Computed values

At the r2SCAN+rVV10 level, a (010)-oriented surface of As1 Ba1 Mg1 P1 Sr1 [Cmc2_1] (outermost layer Ba, subsurface As) shows a surface formation energy of 0.83 J m⁻².
At the DFT (r2SCAN) level, a (010)-oriented surface of Ga1 Mg2 N4 V1 [Pmn2_1] (outermost layer Mg2N2, subsurface GaVN, from the bulk band edges) shows an E_vac − E_VBM of 4.86 eV.
At the DD-RSH-CAM level, V_As in As1 Cd1 P1 [I2_12_12_1] shows a donor level (+/0) above Ev of 1.14 eV and a donor level (+/0) below Ec of 0.01 eV.
At the DFT (r2SCAN) level, a (100)-oriented surface of ringwoodite (Mg2SiO4) (outermost layer half a plane of Mg2O4, subsurface Si, Mg2O4 and Si) shows a calculated surface electronic gap of 3.78 eV.
According to DFT (r2SCAN), the (Pd_Pt + Pt_Pd) defect complex in Ni1 Pd2 Pt2 [I4/mmm] (charge: 0) has a close anti-site pair energy of 0.14 eV.
At the r2SCAN+rVV10 with HSE06 band edges level, Si on Ga's site in In7GaP8 [F-43m] shows a donor level (+/0) above Ev of 1.40 eV and a donor level (+/0) below Ec of 0.01 eV.
According to hybrid DFT (HSE06), V_P in In1 P3 Rb6 S14 [C2/c] (reduced coordinates (0, 0.94, 0.25), position 4e) (remark: further charges may be stable) has a transition level (+/-) above Ev of 1.59 eV and a transition level (+/-) below Ec of 1.47 eV.
At the DFT (r2SCAN) level, a (001)-oriented surface of Ag2 Ca3 Zn1 [P4/mmm] (outermost layer Ag, subsurface Ca and Zn) shows a work function φ of 3.82 eV.
According to hybrid DFT (HSE06), a nearest-neighbor F_O–La_Zr pair in O4 Si1 Zr1 [I4_1/amd] has a complex binding energy (Fermi level at the valence band maximum, energy cost of separating the pair) of 0.20 eV, a complex binding energy (Fermi level in the middle of the gap, energy cost of separating the pair) of 0.59 eV and a complex binding energy (neutral pair from neutral constituents, energy cost of separating the pair) of 5.88 eV.
At the r2SCAN+rVV10 with HSE06 band edges level, Co on Hf's site in CsAgHfTe3 [P21/m] (in the growth that favours it most) (remark: further charges may be stable) shows a defect formation energy E^f for a mid-gap Fermi level of 1.32 eV.
According to DFT (r2SCAN), neutral V_Si in Au1 Si3 Sr1 [I4mm] (4b position, fractional coordinates (0, 0.5, 0.24), silicon-rich conditions) has a formation enthalpy of 0.37 eV.
According to DFT (r2SCAN), the (2-1-14) surface of SrIr2O6 [P-31m] (ending in SrO (out of SrIr2O2) over 2 O, Ir2O (out of SrIr2O2) and 2 O) has a site-projected magnetic moment of the outermost Ir atoms of 0.27 μ_B.
According to r2SCAN with HSE06 band edges, Y on Ge's site in zinc-blende GeSi [F-43m] (in the growth that favours it most) has a formation energy in the 0 charge state with the Fermi level at the valence band maximum of 4.16 eV and a formation energy in the -1 charge state with the Fermi level at the valence band maximum of 4.56 eV.
At the r2SCAN with HSE06 band edges level, Ni_Si in sinoite (Si2ON2) (under the most favorable growth conditions for the defect) (remark: further charges may be stable) shows a formation energy in the +2 charge state with the Fermi level at the valence band maximum of 5.56 eV, a formation energy in the +1 charge state with the Fermi level at the valence band maximum of 5.01 eV, a formation energy in the 0 charge state with the Fermi level at the valence band maximum of 5.66 eV, a formation energy in the -1 charge state with the Fermi level at the valence band maximum of 7.20 eV, a formation energy in the -2 charge state with the Fermi level at the valence band maximum of 10.97 eV and a formation energy in the -3 charge state with the Fermi level at the valence band maximum of 17.44 eV.
At the r2SCAN+rVV10 level, a (0001)-oriented surface of Bi2 Se5 Sr2 [P-3m1] (outermost layer Se, subsurface Bi) shows a cleavage energy of 18.4 meV Å⁻² and a mean tensile surface stress (τ11 + τ22)/2 of 0.2 N/m.
At the r2SCAN+rVV10 level, a self-trapped hole in ZrS3 [Cmcm] (remark: no self-trapped carrier was found) shows a stabilisation energy of the self-trapped state of 0.00 eV.
At the r2SCAN with HSE06 band edges level, Al on Ti's site in ZnTi(BO3)2 [P21/c] (remark: further charges may be stable) shows an acceptor level (0/-) above Ev of 1.29 eV and an acceptor level (0/-) below Ec of 3.10 eV.
According to PBE0, a nearest-neighbor Li_Ga–Li_i pair in β-Ga2O3 [C2/m] has a donor level (+/0) above Ev of 1.37 eV and an acceptor level (0/-) above Ev of 1.39 eV.
According to DFT (r2SCAN), the (100) surface of SnGe2O6 [C2/c] (ending in O over Sn, from the bulk band edges) has an E_vac − E_VBM of 8.71 eV.
At the r2SCAN with HSE06 band edges level, Sr_i in La2 O4 Sr1 [Fd-3m] (remark: further charges may be stable) shows an unpaired electron number in the q = +2 state of 0.00 and an unpaired electron number in the q = +1 state of 1.
According to r2SCAN+rVV10 with HSE06 band edges, Te_i in Ga2 S2 Te1 [I4_1md] (under the most favorable growth conditions for the defect) (remark: further charges may be stable) has a formation energy in the +4 charge state with the Fermi level at the valence band maximum of 1.49 eV, a formation energy in the +3 charge state with the Fermi level at the valence band maximum of 0.75 eV, a formation energy in the +2 charge state with the Fermi level at the valence band maximum of 0.58 eV, a formation energy in the 0 charge state with the Fermi level at the valence band maximum of 1.53 eV, a formation energy in the -1 charge state with the Fermi level at the valence band maximum of 4.20 eV and a formation energy in the -2 charge state with the Fermi level at the valence band maximum of 6.92 eV.
At the DFT (r2SCAN) level, a dilute solid solution of copper in Nb2CS MAX phase (remark: it replaces S) shows a solution energy referenced to the solute chemical potential at saturation of 0.32 eV and a volume change of -2.4 Å³ per solute atom.
According to DFT (r2SCAN), neutral V_Sc in C2 Cr1 Sc1 [P6_3/mmc] (Sc-rich conditions) has a formation enthalpy of 4.10 eV.
According to r2SCAN+rVV10 with HSE06 band edges, In_Zn in As3 Ge1 In1 Zn1 [Cm] (under the most favorable growth conditions for the defect) (remark: further charges may be stable) has a defect formation energy E^f for a mid-gap Fermi level of 0.07 eV.
According to DFT (r2SCAN), a nearest-neighbor B_C–Ge_C pair in C [Fd-3m] has a lowest energy found at a separation of 2.52 Å relative to the nearest-neighbor pair (charge state -1) of -1.06 eV, a lowest energy found at a separation of 2.95 Å relative to the nearest-neighbor pair (charge state -1) of -1.08 eV and a lowest energy found at a separation of 3.56 Å relative to the nearest-neighbor pair (charge state -1) of -0.98 eV.
At the DFT (r2SCAN) level, the (10-11) surface of Ag7ZnF12 [R-3] (ending in half a plane of Ag over F) shows a work function φ of 5.91 eV.
According to DFT (r2SCAN), a (131)-oriented surface of Ge5 Se6 [C2/m] (outermost layer Ge5 Se6, subsurface Ge5 Se6) has a surface formation energy of 0.20 J m⁻².
According to DFT (r2SCAN), a nearest-neighbor Ge_Al–Mg_Al pair in Al1 N1 has a donor level (+/0) above Ev of -0.16 eV and a transition level (0/2-) above Ev of 4.60 eV.
According to hybrid DFT (HSE06), F_O in orthorhombic perovskite SrZrO3 [Pnma] (Wyckoff position 4c at (0.48, 0.25, 0.57)) (remark: further charges may be stable) has a donor level (+/0) above Ev of 5.31 eV and a donor level (+/0) below Ec of 0.00 eV.
According to r2SCAN+rVV10 with HSE06 band edges, Cl on S's site in GeS [P21/m] (in the growth that favours it most) (remark: The perfect crystal gains by a distortion that a defect or a carrier set off in another calculation, so it is probably unstable at 0 K, and these numbers are for the undistorted form) has a formation energy in the +1 charge state with the Fermi level at the valence band maximum of 0.58 eV, a formation energy in the 0 charge state with the Fermi level at the valence band maximum of 1.04 eV and a formation energy in the -1 charge state with the Fermi level at the valence band maximum of 1.73 eV.
According to r2SCAN with HSE06 band edges, V_O in delafossite AgScO2 (Δμ from equilibrium with the host's decomposition products) (remark: further charges may be stable) has a formation energy in the +2 charge state with the Fermi level at the valence band maximum of 1.37 eV, a formation energy in the +1 charge state with the Fermi level at the valence band maximum of 2.42 eV and a formation energy in the 0 charge state with the Fermi level at the valence band maximum of 4.10 eV.
According to hybrid DFT (HSE06), a (010)-oriented surface of Cl1 Er1 O3 Se1 [Pnma] (outermost layer O, subsurface ErSeOCl, from the bulk band edges) (remark: 4f levels left out) has a conduction band minimum below the vacuum level of 2.42 eV.